First-principles data

## SrMgBiH in P4/nmm
DFT-PBEsol results
lowest zone-center optical phonon frequency (negative if imaginary): 63.85 1/cm

## AlBr2 in C2/m
rVV10 results
remark: doubtful: it relaxed to a cell whose proportions differ from the given one's by over 8%
volume: 32.1 Å³/atom

## VTe2 in R3m
rVV10 results
DOS within ~0.2 eV of E_F: 0.421 states/eV per atom
mean carrier speed at the Fermi energy: 1.925 10⁵ m/s
spin polarisation near the Fermi level: -47.08 %
maximum local spin moment: 0.999 μB

## ilmenite-type NaNbO3
r²SCAN+D3(BJ) results
remark: without LO-TO splitting
highest optical phonon frequency at Γ: 799 1/cm